Simulation summary

Formula; Space group; Theory; Remark; Alloy formation enthalpy from the C2/m parent compounds BiS₂ and SbS₂ [meV/atom]
BiSb₃S₈; Cm; MACE-MPA-0 (machine-learned potential); doubtful: it includes the strain energy of another functional's geometry; 5.137